First-principles data

When W4Mo2C3 (Cm) is calculated with r2SCAN, the calculated band gap is 0.00 eV.

When a Ca$_{\mathrm{Ga}}$[0] center (4-fold site) in CaAuZnGa$_2$ (Imm2, #44) (25-atom supercell, referenced to the pure elements) is calculated with HSE06 (remark: doubtful: it includes the strain energy of another functional's geometry), the formation energy is 1.07 eV.

We ran PBEsol on a neutral Mn-on-Ge antisite in YMnGeO5 (P-1) (32-atom cell, from the pure elements) and found that its formation energy is 0.81 eV.

When the (100) facet of ordered Cd$_{0.4}$Zn$_{0.6}$S (C2, #5) (13.2 Å thin film) is calculated with PET-MAD-S 1.6 (machine-learned potential), the surface energy is 0.91 J/m².

We ran SG4 on a La$_{\mathrm{Ta}}$ center in hexagonal TaSi$_2$ (substitution level 1/18) and found that its density of states within about 0.4 eV of the Fermi level is 0.298 states/eV per atom.

We ran HSE06 on the (100) surface of Mg2HgZn2Se5 (I-4m2) (6.2 Å film) and found that its mean distance to the nearest neighbour is 2.487 Å, its distance between the film's outermost nuclei is 4.612 Å and its shortest distance between two atoms is 2.423 Å.

When the (010) facet of In$_2$B$_2$PAs$_3$ (Cm, #8) (9.3 Å thin film) is calculated with LDA (remark: doubtful: it includes the strain energy of another functional's geometry), the surface energy is 0.40 J/m².

When Ag$_5$Cu$_2$ (R$\bar{3}$m, #166) is calculated with EAM (force field), the volume is 15.9 Å³ per atom.

We ran PBEsol on the (010) surface of Sc3TeSe (P21/m) (5.8 Å film) (remark: doubtful: the cell's symmetry or starting geometry may have kept it from a lower structure) and found that its surface energy is 1.13 J/m².

We ran r2SCAN on ordered Ba$_2$SrAl$_{0.5}$Ga$_{0.5}$O (I4/mmm, #139) (remark: doubtful: the cell and its end members may not have kept one structure) and found that its energy of mixing from Ba2SrAlO and Ba2SrGaO in the P4/mmm structure is 0.344 meV/atom.

When Pt$_2$AgCuAl$_4$ (Pmm2, #25) is calculated with PBEsol, the density of states within about 0.4 eV of the Fermi level is 0.291 states/eV per atom.

We ran OFR2 on L12 Ni$_3$Ge and found that its density of states within about 0.4 eV of the Fermi level is 0.674 states/eV per atom.

We ran HSE06+D3(BJ) on a neutral S-on-Mo antisite (next to 5 S and 1 Se) in Mo5S6Se4 (Cm) (30-atom cell, from the pure elements) (remark: doubtful: it includes the strain energy of another functional's geometry) and found that its formation energy is 6.27 eV.

When FeCo$_4$Al$_5$ (P4/mmm, #123) is calculated with r2SCAN, the density of states within about 0.2 eV of the Fermi level is 0.330 states/eV per atom, the spin polarisation near the Fermi level is -33.76 % and the largest spin moment on one atom is 0.494 μB.

When a Sc$_{\mathrm{Gd}}$ center (site 1 of 3) in monoclinic Gd$_2$O$_3$ (C2/m, #12) (8.33% Sc substitution) is calculated with TASK, the net spin moment of the cell is 77 μB and the largest spin moment on one atom is 6.750 μB.

We ran HSE06 on Li substituting for Pb (next to 6 Se) in Pb5Se2Te3 (C2/m) (1 in 15) (remark: doubtful: it includes the strain energy of another functional's geometry) and found that its substitution energy is -0.18 eV.

When a Zn$_{\mathrm{As}}$ center in LaPtAs (P6$_3$/mmc, #194) (substitution level 1/12) is calculated with r2SCAN+rVV10, the density of states within about 0.4 eV of the Fermi level is 0.305 states/eV per atom.

When the (11-20) surface of SrGeF6 (R-3m) (3.6 Å film) is calculated with HSEsol (remark: doubtful: it includes the strain energy of another functional's geometry), the surface energy is 0.24 J/m².

We ran r2SCAN on the (100) facet of Hf$_2$NiSi$_2$ (P4/mbm, #127) (6.1 Å thin film) and found that its electron affinity is 3.84 eV.

When the (11$\bar{2}$0) facet of VGe$_2$ (P6$_2$22, #180) (6.3 Å thin film) is calculated with PBEsol, the density of states within about 0.2 eV of the Fermi level is 0.643 states/eV per atom.

When the (110) facet of Zr$_5$Rh$_4$Cu (P4/mmm, #123) (7.0 Å thin film) is calculated with PBEsol, the density of states within about 0.2 eV of the Fermi level is 0.747 states/eV per atom.

We ran PET-MAD-S 1.6 (machine-learned potential) on a Lu$_{\mathrm{Ba}}$ center (next to 12 Ba) in ordered Ba$_{0.75}$Sr$_{0.25}$ (P$\bar{6}$m2, #187) (substitution level 1/27) and found that its substitution energy is 1.19 eV.

When a Se$_{\mathrm{i}}$[0] center in ordered PtS$_{0.5}$SeTe$_{0.5}$ (Pm, #6) (24-atom supercell, referenced to the pure elements) is calculated with BEEF-vdW (remark: doubtful: it includes the strain energy of another functional's geometry), the formation energy is 2.78 eV.

When the (001) facet of Ag$_2$CuIn$_4$ (C2/m, #12) (10.5 Å thin film) is calculated with HSE06 (remark: doubtful: it includes the strain energy of another functional's geometry), the surface energy is 0.63 J/m².